Simulation summary

crystal  space group  system  functional  remark  result
LiLa2O2(AsO4)  P2/c  -  r²SCAN  -  atomic volume 14 A^3/atom
Cr7Cs6Te10  Amm2, no. 38  (120) facet  r²SCAN  -  surface energy σ 0.2 J/m^2
PoZn  F-43m, no. 216  temperature: 300  r2SCAN+rVV10  -  LTC in the direction of easiest heat flow at 300 K from the phonon Boltzmann equation at the r2SCAN level 10.88 W/(m·K); r2SCAN-BTE orientationally averaged lattice thermal conductivity at 300 K in the isotopically pure limit 11.04 W/(m·K); r2SCAN BTE 4ph share of heat-carrying phonon scattering at T = 300 K 44.1 %; phonon mean free path at 50% cumulative lattice thermal conductivity at 300 K (BTE, r2SCAN) 240.2 nm; lattice contribution to the thermal conductivity along a at 300 K (Boltzmann transport, r2SCAN functional) 10.88 W/(m·K); lattice thermal conductivity along the b axis at 300 K (BTE, r2SCAN) 10.88 W/(m·K)
Al2Fe3Si3  P-1, no. 2  -  r²SCAN  -  formation energy per atom -0.3 eV/atom
Li8Cu3ZnGe4  P-43m  (111) surface  r2SCAN+rVV10  -  surface energy σ 0.9 J/m^2
CoCu2Ni  P-6m2, no. 187  -  r²SCAN  the magnetic order is undecided  magnetic moment per atom 0.5 μB/atom
LiAuIn  P63/mmc  -  r²SCAN  -  formation energy per atom -0.5 eV/atom
Al2HLiO4  P-3m1, no. 164  -  r²SCAN  -  magnetic moment per atom 0.0 μB/atom
LiO4TaZn  P4322, no. 95  -  r2SCANh  -  calculated min. direct gap 4.98 eV; ρ 6.85 g/cm^3
Al3Ga2La3O12  I41/acd, no. 142  -  HSE06  -  calculated Eg 5.2 eV
Ni4O5V  I4/m, no. 87  temperature: 300  Boltzmann equation in r2SCAN+U  -  mean fractional linewidth ⟨Γ/ω⟩ at T = 300 K from the r2SCAN+U phonon Boltzmann equation 1.54 %; κC/(κP + κC) at T = 300 K (r2SCAN+U phonon BTE) 2.15 %
AgPt2Sn3Th2Tm  P3m1, no. 156  temperature: 300, carriers: holes, doping: 19  r²SCAN  -  μh (AMSET, 300 K, second-best axis) 601 cm²/Vs; Fröhlich scattering fraction for holes in the impurity-free crystal at 300 K 76 %; inverse hole lifetime due to polar phonons in the impurity-free crystal at 300 K 7.0 per ps; AMSET carrier mobility at a p-type doping level of 10¹⁹ cm⁻³ and T = 300 K 312 cm²/Vs; σ (p = 10¹⁹ cm⁻³, 300 K, AMSET) 500 S/cm; maximum p-type power factor along the best axis at 300 K from AMSET 78.6 μW/(cm K²)
CdCs2SnTe4  C2/c, no. 15  -  HSE06  -  calculated Eg 1.4 eV
LaSr2  P4/nmm, no. 129  -  r²SCAN  -  ρ 3.48 g/cm^3; E_coh per atom 2.46 eV/atom; DOS at the Fermi level 1.16 per eV per atom
HgIn2Pd2Pt  Pmc21, no. 26  -  r²SCAN  -  shear modulus μ 21 GPa; Young's modulus 59 GPa
Pb7Mn4O15  Pc  -  r2SCAN+U  -  atomic volume 14 A^3/atom